First-principles data

Task: estimate the DFT-r2SCAN result for Ga₂InPt [#63] (remark: metallic, and in good metals electrons carry most of the heat).
Answer: ratio of bulk to shear moduli (K/G) 2.56, longitudinal wave speed cL 4.01 km s⁻¹, shear sound velocity 2.03 km s⁻¹, average elastic wave velocity vm 2.28 km s⁻¹, Debye temperature TD 259 K and κL,min 0.65 W m⁻¹ K⁻¹

Q: What does r²SCAN+rVV10 give for BrO₂U [#63]?
A: The ratio of bulk to shear moduli (K/G) is 1.62, the longitudinal wave speed cL is 3.66 km s⁻¹, the shear sound velocity is 2.13 km s⁻¹, the average elastic wave velocity vm is 2.36 km s⁻¹, the Debye temperature TD is 256 K and the κL,min is 0.58 W m⁻¹ K⁻¹.

Task: estimate the DFT-r2SCAN result for Hf2NiSi2 [C2/m] (remark: metallic, and in good metals electrons carry most of the heat).
Answer: ratio of bulk to shear moduli (K/G) 1.96, longitudinal wave speed cL 5.40 km s⁻¹, shear sound velocity 2.97 km s⁻¹, average elastic wave velocity vm 3.31 km s⁻¹, Debye temperature TD 396 K and κL,min 1.0 W m⁻¹ K⁻¹

Task: estimate the DFT-r2SCAN result for Zr4In3 [P6/mmm] (remark: metallic, and in good metals electrons carry most of the heat).
Answer: ratio of bulk to shear moduli (K/G) 1.38, longitudinal wave speed cL 5.20 km s⁻¹, shear sound velocity 3.16 km s⁻¹, average elastic wave velocity vm 3.49 km s⁻¹, Debye temperature TD 370 K and κL,min 0.81 W m⁻¹ K⁻¹

Q: What does DFT-r2SCAN give for AlGa₂Zr₂ [#12] (remark: metallic, and in good metals electrons carry most of the heat)?
A: The ratio of bulk to shear moduli (K/G) is 1.59, the longitudinal wave speed cL is 5.90 km s⁻¹, the shear sound velocity is 3.45 km s⁻¹, the average elastic wave velocity vm is 3.82 km s⁻¹, the Debye temperature TD is 432 K and the κL,min is 1.0 W m⁻¹ K⁻¹.

Q: What does DFT-r2SCAN give for Fe₅Ni₆Zn [#71] (remark: metallic, and in good metals electrons carry most of the heat)?
A: The ratio of bulk to shear moduli (K/G) is 2.41, the longitudinal wave speed cL is 5.84 km s⁻¹, the shear sound velocity is 3.02 km s⁻¹, the average elastic wave velocity vm is 3.38 km s⁻¹, the Debye temperature TD is 448 K and the κL,min is 1.3 W m⁻¹ K⁻¹.

Task: estimate the DFT-r2SCAN result for CrRuTa₂ [#123] (remark: metallic, and in good metals electrons carry most of the heat).
Answer: ratio of bulk to shear moduli (K/G) 2.20, longitudinal wave speed cL 5.42 km s⁻¹, shear sound velocity 2.88 km s⁻¹, average elastic wave velocity vm 3.22 km s⁻¹, Debye temperature TD 387 K and κL,min 1.0 W m⁻¹ K⁻¹

Task: estimate the DFT-r2SCAN result for NbRu₃Sc₂ [#65] (remark: metallic, and in good metals electrons carry most of the heat).
Answer: ratio of bulk to shear moduli (K/G) 2.02, longitudinal wave speed cL 6.05 km s⁻¹, shear sound velocity 3.31 km s⁻¹, average elastic wave velocity vm 3.69 km s⁻¹, Debye temperature TD 435 K and κL,min 1.1 W m⁻¹ K⁻¹

Q: What does DFT-r2SCAN give for MnS₁₄Si₂Y₆ [#143]?
A: The ratio of bulk to shear moduli (K/G) is 2.01, the longitudinal wave speed cL is 5.62 km s⁻¹, the shear sound velocity is 3.07 km s⁻¹, the average elastic wave velocity vm is 3.43 km s⁻¹, the Debye temperature TD is 371 K and the κL,min is 0.87 W m⁻¹ K⁻¹.

Task: estimate the DFT-r2SCAN result for PdSb₄Si₂Ti₈ [#121] (remark: metallic, and in good metals electrons carry most of the heat).
Answer: ratio of bulk to shear moduli (K/G) 1.94, longitudinal wave speed cL 5.54 km s⁻¹, shear sound velocity 3.06 km s⁻¹, average elastic wave velocity vm 3.41 km s⁻¹, Debye temperature TD 390 K and κL,min 0.96 W m⁻¹ K⁻¹

Task: estimate the DFT-r2SCAN result for La4MgRh [F-43m] (remark: metallic, and in good metals electrons carry most of the heat).
Answer: ratio of bulk to shear moduli (K/G) 2.54, longitudinal wave speed cL 3.29 km s⁻¹, shear sound velocity 1.67 km s⁻¹, average elastic wave velocity vm 1.87 km s⁻¹, Debye temperature TD 177 K and κL,min 0.37 W m⁻¹ K⁻¹

Task: estimate the DFT-r2SCAN result for Al₂Cu₃Zn [#74] (remark: metallic, and in good metals electrons carry most of the heat).
Answer: ratio of bulk to shear moduli (K/G) 2.54, longitudinal wave speed cL 5.58 km s⁻¹, shear sound velocity 2.83 km s⁻¹, average elastic wave velocity vm 3.18 km s⁻¹, Debye temperature TD 405 K and κL,min 1.1 W m⁻¹ K⁻¹

Task: estimate the DFT-r2SCAN result for La3Ni2Ga4 [C2/m] (remark: metallic, and in good metals electrons carry most of the heat).
Answer: ratio of bulk to shear moduli (K/G) 2.10, longitudinal wave speed cL 4.06 km s⁻¹, shear sound velocity 2.19 km s⁻¹, average elastic wave velocity vm 2.44 km s⁻¹, Debye temperature TD 261 K and κL,min 0.61 W m⁻¹ K⁻¹

Task: estimate the DFT-r2SCAN result for FeV₅W₄ [#123] (remark: metallic, and in good metals electrons carry most of the heat).
Answer: ratio of bulk to shear moduli (K/G) 2.77, longitudinal wave speed cL 5.23 km s⁻¹, shear sound velocity 2.58 km s⁻¹, average elastic wave velocity vm 2.90 km s⁻¹, Debye temperature TD 357 K and κL,min 0.99 W m⁻¹ K⁻¹

Task: estimate the DFT-r2SCAN result for AuO₂Rb [#63].
Answer: ratio of bulk to shear moduli (K/G) 2.28, longitudinal wave speed cL 2.92 km s⁻¹, shear sound velocity 1.54 km s⁻¹, average elastic wave velocity vm 1.72 km s⁻¹, Debye temperature TD 183 K and κL,min 0.43 W m⁻¹ K⁻¹

Task: estimate the DFT-r2SCAN result for B₆Ba₇O₁₈Sn [#148].
Answer: ratio of bulk to shear moduli (K/G) 2.23, longitudinal wave speed cL 4.68 km s⁻¹, shear sound velocity 2.48 km s⁻¹, average elastic wave velocity vm 2.77 km s⁻¹, Debye temperature TD 336 K and κL,min 0.89 W m⁻¹ K⁻¹